Simulation summary

WNbCSi (Pmm2, no. 25) (on the lattice of WMoCSi) was studied in PBE, where its density of states within about 0.2 eV of the Fermi energy equals 0.571 states/eV per atom and its avg. Fermi velocity v_F equals 3.486 10⁵ m/s.